Simulation summary

At the r2SCAN + spin-orbit coupling + Boltzmann transport level, Ca₂Pt₂Cd [No. 71] (remark: the same calculation in r2SCAN missed its lab check) shows a phonon-limited resistivity at 673 K (along a) of 22.5 μΩ cm, a phonon-limited resistivity at 673 K (along b) of 31.7 μΩ cm, a phonon-limited resistivity at 673 K (along c) of 34.9 μΩ cm and a phonon-limited resistivity at 673 K (averaged over directions) of 28.7 μΩ cm.